Q: What does r2SCAN+rVV10 on r2SCAN geometries give for the recoil ejection of F from the surface of initially bare Si(100), with buckled dimers (p(2×2)), then modified (added HF: 3.4 per nm²) (kick along the outward normal to the F atom, which has 1 F-Si bond to the surface and is outermost, 1.18 nm² cell at 0 K) (remark: the same calculation in r2SCAN missed its lab check on differences between elements' cohesive energies)?
A: The frozen-atom removal energy (to take neutral F far away with every atom frozen) is 5.84 eV.